Calculated properties

We ran r²SCAN+rVV10 on a shorted capacitor of polar (Pca21) ZrO2 (001) between CoAl(110) electrodes (8 cation planes thick, CsCl-type CoAl strained to fit the film, abrupt single-domain model, polarization counted from cubic fluorite, polarized from bottom to top, with one O moved from the film's outermost layer into the electrode at the bottom interface, one per 80 Å², neutral cell) (remark: not checked against measurements; the electrode is strained by up to 6.5%) and found that its electrons transferred from defect to bottom-electrode atoms (Bader) is -0.34, its number of electrons accepted from the defect by the atoms of the top electrode itself, from Bader charge analysis is 0.11, its Bader charge of the displaced O is -1.39 e and its distance the moved O sits past the electrode's first metal plane is 0.73 Å.
When the recoil ejection of O from the surface of aminated m-HfO2(001) surface, with 3.8 nm⁻² bridging NH2 and 3.8 nm⁻² bridging OH (O sitting 2.63 Å below the top atom, 3-fold coordinated to substrate Hf, kicked straight out along the normal, lateral cell area 1.06 nm², 0 K) is calculated with r²SCAN molecular dynamics (remark: not checked against measurements; from the kinematics of one elastic head-on hit from behind, so not a sputtering threshold), the kinematic minimum of the He ion energy for producing the threshold recoil is 18.9 eV, the kinematic minimum of the Ne ion energy for producing the threshold recoil is 12.2 eV, the kinematic minimum of the Ar ion energy for producing the threshold recoil is 14.8 eV, the kinematic minimum of the Kr ion energy for producing the threshold recoil is 22.4 eV, the kinematic minimum of the Xe ion energy for producing the threshold recoil is 31.2 eV and the lowest primary electron energy able to impart the threshold recoil is 81.6 keV.
We ran HSE06 on r²SCAN+rVV10 geometries on polar orthorhombic (Pca21) Hf0.5Zr0.5O2 with Sr on 3.12% of the cation sites and Ta on 6.25% of the cation sites (stress-free, one quasi-random Zr15Hf14Ta2SrO64 cell, uniform polarization reversal with oxygen crossing the cation planes, through Pbcm) (remark: not checked against measurements) and found that its energy barrier for polarization reversal is 169.6 meV per formula unit.
When Se site substituted by CO in free-standing 2D 1T-PtSe2 is calculated with dielectric-dependent range-separated hybrid r²SCAN (remark: an unsure charge correction; such values missed their lab check), the (2+/+) double donor level above the valence band is -0.18 eV, the (2+/+) double donor level below the conduction band is 2.66 eV and the ε(+2/+1) − E_vac is -6.63 eV.
When a Ga atom (bonded to 4 O; 3.54 Å from the defect) at an O vacancy holding two H (charge 0; as two H on metals; the missing O was bonded to 2 In and 1 Ga; nearest metals Ga at 1.9 Å, In at 2.0 Å, In at 2.1 Å, In at 3.4 Å and In at 3.8 Å) in amorphous ternary oxide containing indium and gallium in a mole ratio of 2 to 1 is calculated with HSE06 on r²SCAN geometries (remark: such values missed their lab check; a learned potential made the glass; the structure isn't a minimum in HSE06; includes a lasting rearrangement of the glass; the sign means little, as η is near 1), the ⁷¹Ga quadrupolar coupling constant C_Q is -19.3 MHz.
We ran r²SCAN ΔSCF on r²SCAN+rVV10 geometries on a Ta atom (in C6H19N3OTa; bonded to O and 3 N, and to 2 O of the surface) of the adsorbed product of the step O-Ta(NMe2)4* + H2O → O-Ta(NMe2)3(OH)* + HNMe2 (earlier: Ta(NMe2)5 binds at O-H and loses NMe2 as HNMe2) on amorphous InGaZnO4 with 6.9 OH per nm² (coverage 0.86 per nm²) (remark: its lab check passed, but had no case like this; one small patch, and a learned potential made the glass; the surface is metastable, as it has a lower form; its calibration, in a metal, may not carry over; the product may have lower forms; less sure for a transition metal in a compound) and found that its binding energy E_b of the tantalum 4f7/2 level with respect to the vacuum level of the surface without adsorbates (calibrated to one measured line) is 30.14 eV.
We ran r²SCAN on HSE06 geometries on the N_O–B_Si center in sinoite (Si2N2O) (charge 0, spin 1, about C1 symmetry, nucleus: N with 3 Si at 1.71 to 1.73 Å, 2.79 Å from the atom with the most spin) and found that its ¹⁴N quadrupole coupling constant e²qQ/h is -2.03 MHz and its ∫(ρ↑ − ρ↓) dV over the atom's Voronoi cell is 0.045 electrons.
We ran RPBE//rev-vdW-DF2 on SiH2I2/TaSi2(10-12) (Si termination, N(CH3)2 precoverage 3.9 nm⁻²) (lateral cell area: 1.53 nm²) (remark: the same calculation in rev-vdW-DF2 missed its lab check on clean surfaces; an adsorbed state may be short-lived; it may split as it lands; it binds differently on the clean surface) and found that its ΔE_ads relative to the clean surface (positive = weaker adsorption) is 0.21 eV.
We ran r²SCAN molecular dynamics on one impact of a neutral 25 eV Ar atom on bare MgO(100) (incident along the normal, on a line that passes 1.09 Å from O at the top and 1.11 Å from Mg at the top, slab at 0 K, depths below the host's highest atom, negative above it) (remark: the total energy wasn't well conserved; one trajectory, not a mean) and found that its net potential-energy increase ΔE_p after 38.1 fs is 12.32 eV, its net potential-energy increase ΔE_p after 79 fs is 19.39 eV, its net potential-energy increase ΔE_p after 129.9 fs is 11.10 eV, its net potential-energy increase ΔE_p after 154.5 fs is 7.97 eV, its net potential-energy increase ΔE_p after 165.7 fs is 7.47 eV and its net potential-energy increase ΔE_p after 188.1 fs is 7.78 eV.
We ran r²SCAN-D4//ωB97X-D3(BJ) on the homogeneous gas-phase protolytic reaction between GaH(CH3)2 and H2 producing GaH2(CH3) and CH4 (remark: the same calculation in ωB97M-V missed its lab check on activation energies) and found that its activation enthalpy ΔH‡ at 298 K for the singlet pathway from isolated reactants is 112.6 kJ mol⁻¹.
We ran DFT (r2SCAN) on interfacial Ni in the Rh(111)/N-TaN(0001) coincidence interface (N-terminated TaN, WC structure type) (one impurity atom per 1.00 nm², near-coincidence match of 16:13 surface cells, in-plane rotation 13.9°, misfit accommodated by straining TaN 1.5% and 1.5%) (remark: not checked against measurements; an idealized interface, with no sites tried inside the TaN; the host has moments that may be an artifact; the fracture surfaces are metastable) and found that its free-surface segregation energy of a solute from a substitutional site in bulk Rh to the Rh fracture surface (negative if bound) is -0.20 eV.
When the reaction Si2H6* → 2 SiH3* on Co/Si-terminated CoSi(100) precovered with 3.4 CH2CHCH2 per nm² (lateral cell area: 1.17 nm²) is calculated with r²SCAN+rVV10//rev-vdW-DF2 (remark: not checked against measurements; the layer rearranges into a higher form than its reference, and a lower one may exist; an adsorbed state may be short-lived; it may split as it lands; the slab's lower magnetic state isn't used), the reaction energy with each species adsorbed separately is -0.19 eV.
We ran DFT (r2SCAN) on the Co_Cu–Co_Cu defect pair in Cu (Fm-3m, cubic) (supercell with 108 lattice sites) (remark: not checked against measurements; a lower filling of the d orbitals may be missing; only an order of magnitude, with no vibrational entropy) and found that its equilibrium log₁₀[c_pair/(c_1 c_2)] in dilute solution at 100 °C (c_1 and c_2 for unpaired atoms, all concentrations per host atom) is 1.3 and its equilibrium log₁₀[c_pair/(c_1 c_2)] in dilute solution at 400 °C (c_1 and c_2 for unpaired atoms, all concentrations per host atom) is 1.1.
We ran DFT (r2SCAN) on O at an interstitial site in amorphous In-Ga oxide (In:Ga = 1:1 at. ratio) (where, in charge state 0, a peroxide bond joins an O lying 2.00 Å from Ga and 2.16 Å from In to an O lying 2.22, 2.34 and 2.53 Å from three In atoms) (remark: a learned potential made the glass; not checked against measurements, and a related check on crystals missed; the RPA puts such levels lower in energy; one site in one model; includes a lasting rearrangement of the glass) and found that its (0/2-) transition level below the conduction band is 1.01 eV.
We ran rev-vdW-DF2//r²SCAN+rVV10 on the etch step (*C)3SiH + H2O2(g) → (*C)2SiH(OH) + *C(OH) (H2O2 breaking the Si-C back bond) on H-covered 4H-SiC(0001) with one adatom bound to each topmost Si (0.98 nm² slab model) (remark: not checked against measurements; on the hexagonally stacked one of this polytype's two terraces; other bonds change too) and found that its reaction energy from separated reactants to product is -0.05 eV.
We ran RPBE on a single F adatom on bare NiAl(110) (remark: the same calculation in r2SCAN+rVV10 missed its lab check on barriers) and found that its E_d (hopping, easiest direction) is 0.174 eV and its activation energy for surface diffusion by hopping, second-lowest-barrier direction is 1.133 eV.
When an O atom (bonded to 2 Ga and 1 Zn; 3.84 Å from the defect) at an O vacancy with one H 3.8 Å away (charge -1; as H on metal; the missing O was bonded to 3 Ga; the metals nearest to the vacant site are Ga at 1.4 Å, In at 2.1 Å, Zn at 2.4 Å, Ga at 3.3 Å and Ga at 3.4 Å) in amorphous mixed oxide of indium, gallium and zinc in the atomic proportions 1:3:2 is calculated with HSE06 on r²SCAN geometries (remark: such values missed their lab check; a learned potential made the glass; metals trap two of the electrons, and in HSE06 such forms are almost never as stable as charge +1), the C_Q (e²qQ/h) of ¹⁷O is 6.20 MHz.
When Si3H8/NiSi2(111) (Si termination, CH2CHCH2 precoverage 5.2 nm⁻²) (lateral cell area: 1.15 nm²) is calculated with RPBE//rev-vdW-DF2 (remark: the same calculation in rev-vdW-DF2 missed its lab check on clean surfaces; the surface itself rearranges; the layer has a lower arrangement that the search missed; the search may have missed a lower arrangement of the layer), the adsorption energy ΔE_ads (exothermic negative) is 0.28 eV and the ΔE_ads relative to the clean surface (positive = weaker adsorption) is -0.01 eV.
We ran r²SCAN+rVV10 on initially bare AlN(10-10), after adsorbing 13.0 Cl per nm² (0.93 nm² cell) (remark: a rebuilt layer, which a real surface needn't reach) and found that its mean Bader charge of lifted surface Al bonded to 4 Cl from the added atoms, before modification is 2.50 e and its mean Bader charge of lifted surface Al bonded to 4 Cl from the added atoms, after modification is 2.46 e.
We ran DFT (r2SCAN) on hydrogen interstitial near the interface of nitrided SiO2 on polar 4H-SiC surfaces (in amorphous SiO2, 0.2 Å from interface 2 (nitrided SiO2 on C-face 4H-SiC(000-1)), bonded to 1 N for q = +1 and 1 C for q = -1) (remark: one site in one model; includes a wider rearrangement of the stack; its rebonding leaves an atom further out short of a bond; the same calculation in HSE06 missed its lab check) and found that its ε(+1/-1) − E_VBM, 4H-SiC is 1.11 eV.
We ran DFT (r2SCAN) on an O atom (neighbours Zn at 1.95 Å (which has 5 O), In at 2.10 Å (6 O), In at 2.22 Å (5 O), In at 2.35 Å (6 O); 2.48 Å from the defect) at interstitial H (charge -1; as H on metal; nearest metals In at 1.9 Å, In at 2.0 Å, Ga at 3.0 Å, Ga at 3.2 Å and In at 3.4 Å) in amorphous mixed oxide of indium, gallium and zinc in the atomic proportions 2:3:1 (remark: such values missed their lab check; a learned potential made the glass; the structure isn't a minimum in HSE06; usually not the lowest form at this charge) and found that its C_Q (e²qQ/h) of ¹⁷O is -1.42 MHz and its EFG asymmetry parameter η is 0.21.
When SiH2Cl2/Si-terminated NbSi2(10-12) with an Cl precoverage of 9.1 nm⁻² (lateral cell area: 1.53 nm²) is calculated with RPBE//rev-vdW-DF2 (remark: the same calculation in rev-vdW-DF2 missed its lab check on clean surfaces; the surface itself rearranges; the layer rearranges into a lower form than its reference; an adsorbed state may be short-lived; it may split as it lands; the layer has a lower arrangement that the search missed; the search may have missed a lower arrangement of the layer; may include a further rebuilding of the surface), the adsorption energy ΔE_ads (exothermic negative) is 0.19 eV.
When an adlayer of IrCp on Ir(100) (lateral cell area: 1.19 nm²) is calculated with RPBE//rev-vdW-DF2 (remark: not checked against measurements; a forced packing, past saturation), the ΔE_f per adsorbate at 5.0 nm^-2 vs. Ir(s), CH4(g), H2(g), mean is 7.42 eV.
We ran LAK on r²SCAN geometries on an O atom (bonded to 1 In and 2 Ga; 2.88 Å from the defect) at an O vacancy (charge 0; the missing O was bonded to 2 In and 1 Ga; nearest metals Ga at 1.6 Å, In at 1.8 Å, In at 2.5 Å, In at 3.3 Å and In at 3.5 Å) in amorphous mixed oxide of indium, gallium and zinc in the atomic proportions 4:1:1 (remark: such values missed their lab check; a learned potential made the glass) and found that its C_Q (e²qQ/h) of ¹⁷O is 4.43 MHz.